When F on C's site in 4H-SiC in P63mc (4H polytype, charge +3, Cs symmetry) is calculated with HSE06 at r²SCAN's lattice, the bond length F-Si (the shortest at the defect) is 1.886 Å.